DFT results

Calculations on Au₁₂Ca₂Cu₅ (space group R-3m) with r²SCAN yield a reflectance (450 nm) of 48 %, a reflectance (550 nm) of 58 %, a reflectance (633 nm) of 72 % and a reflectance (650 nm) of 74 %. With r²SCAN, we obtain for B₄PtRh₄Sr₂ (space group Fmmm) a reflectance (450 nm) of 40 %, a reflectance (550 nm) of 48 %, a reflectance (633 nm) of 57 % and a reflectance (650 nm) of 59 %. With r²SCAN, we obtain for AgCa₂Ge₂ (space group C2/m) a reflectance (450 nm) of 48 %, a reflectance (550 nm) of 45 %, a reflectance (633 nm) of 40 % and a reflectance (650 nm) of 40 %. With r²SCAN, we obtain for SScSeZr (space group R3m) a reflectance (450 nm) of 40 %, a reflectance (550 nm) of 60 %, a reflectance (633 nm) of 56 % and a reflectance (650 nm) of 56 %. With r²SCAN, we obtain for aluminum (space group I4/mmm) a reflectance (450 nm) of 94 %, a reflectance (550 nm) of 94 %, a reflectance (633 nm) of 94 % and a reflectance (650 nm) of 94 %. With r²SCAN, we obtain for Ni2NbSb (space group P63/mmc) a reflectance (450 nm) of 53 %, a reflectance (550 nm) of 52 %, a reflectance (633 nm) of 54 % and a reflectance (650 nm) of 53 %. Calculations on Pd₃Pt₂Rh (space group P4/mmm) with r²SCAN yield a reflectance (450 nm) of 70 %, a reflectance (550 nm) of 74 %, a reflectance (633 nm) of 77 % and a reflectance (650 nm) of 77 %. With r²SCAN, we obtain for GeRh₂Sn (space group Pmmn) a reflectance (450 nm) of 48 %, a reflectance (550 nm) of 53 %, a reflectance (633 nm) of 56 % and a reflectance (650 nm) of 56 %. With r²SCAN, we obtain for L21 Au₂InTi a reflectance (450 nm) of 57 %, a reflectance (550 nm) of 53 %, a reflectance (633 nm) of 50 % and a reflectance (650 nm) of 49 %. Calculations on CoFeIrNi (space group Pmmm) with r²SCAN yield a reflectance (450 nm) of 60 %, a reflectance (550 nm) of 66 %, a reflectance (633 nm) of 66 % and a reflectance (650 nm) of 66 %. Calculations on Al₄BaGa₂ (space group Cmmm) with r²SCAN yield a reflectance (450 nm) of 71 %, a reflectance (550 nm) of 70 %, a reflectance (633 nm) of 66 % and a reflectance (650 nm) of 66 %. Calculations on La2RuIr3As4 (space group P-4m2) with r²SCAN yield a reflectance (450 nm) of 42 %, a reflectance (550 nm) of 46 %, a reflectance (633 nm) of 45 % and a reflectance (650 nm) of 45 %. With r²SCAN, we obtain for Ga₃Ir (space group Imm2) a reflectance (450 nm) of 53 %, a reflectance (550 nm) of 53 %, a reflectance (633 nm) of 53 % and a reflectance (650 nm) of 53 %. Calculations on CrGaRu (space group I4mm) with r²SCAN yield a reflectance (450 nm) of 54 %, a reflectance (550 nm) of 55 %, a reflectance (633 nm) of 55 % and a reflectance (650 nm) of 55 %. Calculations on ScHfPtCu (space group F-43m) with r²SCAN yield a reflectance (450 nm) of 27 %, a reflectance (550 nm) of 32 %, a reflectance (633 nm) of 52 % and a reflectance (650 nm) of 55 %. With r²SCAN, we obtain for AsMg₆Pd₅ (space group Immm) a reflectance (450 nm) of 62 %, a reflectance (550 nm) of 65 %, a reflectance (633 nm) of 66 % and a reflectance (650 nm) of 67 %. Calculations on La2SnBi5 (space group Cmmm) with r2SCAN+rVV10 yield a reflectance (450 nm) of 63 %, a reflectance (550 nm) of 66 %, a reflectance (633 nm) of 69 % and a reflectance (650 nm) of 69 %. With r²SCAN, we obtain for Rb4NaMg3F12 (space group Im-3m) a reflectance (450 nm) of 3 %, a reflectance (550 nm) of 2 %, a reflectance (633 nm) of 2 % and a reflectance (650 nm) of 2 %. With r²SCAN, we obtain for Cu₁₅La₂Pd₂ (space group R-3m) a reflectance (450 nm) of 59 %, a reflectance (550 nm) of 56 %, a reflectance (633 nm) of 58 % and a reflectance (650 nm) of 60 %. With r²SCAN, we obtain for La2Cu3Si (space group Fmmm) a reflectance (450 nm) of 41 %, a reflectance (550 nm) of 55 %, a reflectance (633 nm) of 62 % and a reflectance (650 nm) of 62 %. Calculations on C₂NiTm (space group Amm2) with r²SCAN yield a reflectance (450 nm) of 32 %, a reflectance (550 nm) of 41 %, a reflectance (633 nm) of 44 % and a reflectance (650 nm) of 45 %. Calculations on Cu3TiTe2Se2 (space group Cmm2) with r²SCAN yield a reflectance (450 nm) of 32 %, a reflectance (550 nm) of 36 %, a reflectance (633 nm) of 28 % and a reflectance (650 nm) of 26 %. Calculations on Ni₂RhTi₃ (space group P2/m) with r²SCAN yield a reflectance (450 nm) of 50 %, a reflectance (550 nm) of 46 %, a reflectance (633 nm) of 51 % and a reflectance (650 nm) of 52 %. With r²SCAN, we obtain for Th2Au3Zn (space group Imm2) a reflectance (450 nm) of 47 %, a reflectance (550 nm) of 66 %, a reflectance (633 nm) of 64 % and a reflectance (650 nm) of 63 %. Calculations on TiV4Cr (space group P4/mmm) with r²SCAN yield a reflectance (450 nm) of 53 %, a reflectance (550 nm) of 52 %, a reflectance (633 nm) of 53 % and a reflectance (650 nm) of 54 %. Calculations on In₂IrZr₆ (space group P-62m) with r²SCAN yield a reflectance (450 nm) of 50 %, a reflectance (550 nm) of 49 %, a reflectance (633 nm) of 52 % and a reflectance (650 nm) of 52 %. With r²SCAN, we obtain for HfPd₇Sb₂ (space group I4/mmm) a reflectance (450 nm) of 59 %, a reflectance (550 nm) of 60 %, a reflectance (633 nm) of 59 % and a reflectance (650 nm) of 58 %. With r2SCAN+rVV10, we obtain for Se₂Sn₂Te (space group Immm) a reflectance (450 nm) of 44 %, a reflectance (550 nm) of 44 %, a reflectance (633 nm) of 45 % and a reflectance (650 nm) of 44 %. Calculations on Fe₂HfTa (space group P4/mmm) with r²SCAN yield a reflectance (450 nm) of 53 %, a reflectance (550 nm) of 52 %, a reflectance (633 nm) of 54 % and a reflectance (650 nm) of 54 %. Calculations on AuLaMgZn (space group F-43m) with r²SCAN yield a reflectance (450 nm) of 45 %, a reflectance (550 nm) of 63 %, a reflectance (633 nm) of 73 % and a reflectance (650 nm) of 73 %. Calculations on BiPd₂Sc (space group Fm-3m) with r²SCAN yield a reflectance (450 nm) of 38 %, a reflectance (550 nm) of 46 %, a reflectance (633 nm) of 59 % and a reflectance (650 nm) of 61 %. Calculations on C₂Ga₂MoV₃ (space group P3m1) with r²SCAN yield a reflectance (450 nm) of 51 %, a reflectance (550 nm) of 47 %, a reflectance (633 nm) of 48 % and a reflectance (650 nm) of 48 %.